Simulation summary

compound & system & theory & remark & result \\
\hline
gaseous Hf(OiPr)2 & name: diisopropoxohafnium & binary-encounter-Bethe (BEB) theory on Hartree-Fock orbitals with an ωB97M-V threshold & not checked against measurements; Hartree-Fock's electronic state may differ from DFT's & peak value of the total electron ionisation cross-section Q_ion 23.4 Å²; peak position of the electron-impact ionization cross section 74 eV \\
gas-phase reaction SnCl3(NHMe) → SnCl3 + NHMe & - & ωB97M-V//PBE0-D3(BJ) & not checked against measurements & bond dissociation enthalpy, ΔH_298 267.1 kJ/mol; ΔG (298 K, 1 bar) 217 kJ/mol; ΔG (500 K, 1 bar) 182 kJ/mol; ΔG (700 K, 1 bar) 147 kJ/mol \\